compound	system	theory	remark	result
a-HfO2/a-SiO2 MIM structure (TiN(001) electrodes, added O dose of 1.7 × 10¹⁴ atoms/cm²)	model's 2 Hf atoms bonded to eight O in the amorphous HfO2 in a stack	PBEsol on r²SCAN geometries	atoms' shifts narrowly missed their lab check; one small model of the interface; the shift's zero is unsure by a few tenths of an eV; the frozen core made Hf's shifts 21% too large in test molecules	average initial-state contribution to the Hf 4f binding-energy shift, measured from the mean line 3 to 5.5 Å into the amorphous HfO2 from the metal -0.02 eV; lower end of the range of initial-state Hf 4f XPS shifts relative to the mean line 3 to 5.5 Å away from the metal in amorphous HfO2 -0.09 eV; maximum initial-state contribution to the Hf 4f binding-energy shift, measured from the mean line 3 to 5.5 Å into the amorphous HfO2 from the metal 0.04 eV
aluminum-doped HfO2/SiO2 on (001) silicon	model's 4 Hf atoms bonded to five O in the amorphous HfO2 in a stack	PBEsol on HSE06 geometries	atoms' shifts narrowly missed their lab check; one small model of the interface; the frozen core made Hf's shifts 21% too large in test molecules	average initial-state Hf 4f core-level shift relative to the mean binding energy inside the amorphous HfO2 -0.39 eV; lowest value of the initial-state Hf 4f core-level shift (CLS) with the mean line inside the a-HfO2 layer taken as zero -0.79 eV; upper end of the range of initial-state Hf 4f binding-energy shifts from the average line inside the a-HfO2 -0.18 eV